Computed values

r2SCAN (our DFT code, on a learned potential's structure, mesh ang: 32) predicts that a Σ5(310) grain boundary in Mo with O for its roomy atom, in a 2-fold cell has a per-defect segregation energy of -1.07 eV.

BEEF-vdW (VASP, free layers: 2, k points: 12, layers: 4) gives chemisorbed O on 1 ML Rh/Au(111) strained by +1% an adsorption energy of atomic oxygen at 1/4 monolayer coverage of -2.76 eV and an oxygen adsorption energy for the coverage step from 1/4 to 1/2 ML of -2.16 eV.

r2SCAN (VASP) predicts that oxygen on Mo(110), after 81 L of O2 at 450 K has a differential adsorption energy ΔE_diff of the last O adatoms of -3.79 eV and an adsorption energy averaged over all adsorbed O atoms of -4.14 eV.

r2SCAN (VASP, relaxed, k points: 4) gives B substituting for Si in plane 3 (site 2, 4 Si neighbors) at the a-Ti0.50Si0.50/Si interface, sample 10 a segregation energy relative to the bulk of -0.37 eV, a ΔSBH for electrons of 0.600 eV and an added volume ΔV from the dopant of -9.59 Å3.

r2SCAN (our DFT code, on VASP's structure, k points: 4) predicts that sample 1 of the junction between amorphous Co0.50Si0.50 and the underlying Si with one B atom in an interstice of the film (site 1, coordination shell of 1 Co and 3 Si) has a segregation energy relative to the bulk of -0.78 eV and a ΔSBH for electrons of 0.01 eV.

RPA (VASP, free layers: 2, k points: 16, layers: 4) predicts that oxygen on a monolayer of Pt on Cu on Pd(111) has an adsorption energy of atomic oxygen at 1/4 monolayer coverage of -0.78 eV and an oxygen adsorption energy for the coverage step from 1/4 to 1/2 ML of -0.11 eV.

r2SCAN (our DFT code, unrelaxed, k points: 2) predicts that Al for Ge in the film (site 6, with 3 Ti, 1 Ge and 2 Si as neighbours) at a contact of amorphous Ti0.33(Si,Ge)0.67 on Si0.5Ge0.5, sample 3 has a segregation energy relative to the bulk of -0.45 eV and a ΔSBH for electrons of 0.033 eV.

r2SCAN (VASP, on a learned potential's structure, cutoff ev: 450, grain ang: 15, mesh ang: 32, relaxed ang: 11) predicts that a Σ5(310) grain boundary in Cu, second form, with C in hole 2 and S for its tight atom has a per-defect segregation energy of -0.67 eV and a grain boundary energy (GBE) of 0.24 J/m².

r2SCAN (VASP, relaxed, arrangements: 3, test path: True) gives the (NH)_O→Ge→(CH2)_O hop of O in -2.1%-strained a-SiO2 (Ge on Si⁴⁺ site, model B, around no. 1, θ(Si–O–Si) = 117°, 130°) a migration barrier height ΔEm of 2.41 eV.

ωB97M-V (PySCF) predicts that the molecule with the structural formula H2(H3C)Si-OCH3 has a ΔE for the reaction with one F atom of -1.761 eV.

r2SCAN (VASP, relaxed, force limit: 0.015) gives substitutional P on Si site 8, coordinated by 4 Ti and 5 Si, on the film side of the interface between Si and amorphous Ti0.50Si0.50 (wide sample 4) a segregation energy relative to the bulk of -0.49 eV, a ΔSBH for electrons of 0.045 eV and an added volume ΔV from the dopant of 8.66 Å3.

HSE06 + spin-orbit coupling predicts that a substitutional boron impurity at the a-Ti0.50(Si,Ge)0.50-on-Si0.5Ge0.5 contact (sample 13, atomic plane 3, Si site 1, first shell of 1 Ge and 3 Si) has a segregation energy relative to the bulk of -0.51 eV and a ΔSBH for electrons of 0.290 eV.

HSE06 (CP2K, on a learned potential's structure) gives P hopping along O-Si⁴⁺-O in amorphous SiO2, model D (around 128: Si-O-Si 150° and 133°) an E_final − E_initial for the jump of -2.95 eV.

HSE06 + spin-orbit coupling gives sample 1 of silicon contacted by amorphous Co0.50Si0.50 with the Si atom at site 2 of plane 1 (adjacent to 3 Co and 4 Si) replaced by Al a segregation energy relative to the bulk of -1.08 eV and a ΔSBH for electrons of 0.02 eV.

r2SCAN (our DFT code, on a learned potential's structure, mesh ang: 45) predicts that the second configuration of the Σ9(114) grain boundary in copper has a grain boundary energy (GBE) of 0.77 J/m².

r2SCAN (VASP) gives the O/Au(111) system at an applied strain of -2% an adsorption energy of atomic oxygen at 1/4 monolayer coverage of 0.33 eV and a work function change at 1/4 ML of 0.67 eV.